Calculated properties

r2SCAN+D3(BJ)-ATM predicts that a neutral Hg-site vacancy in RbHg2F5 (Immm) (32-site supercell) has a net spin moment of the cell of 2 μB and a largest spin moment on one atom of 0.319 μB.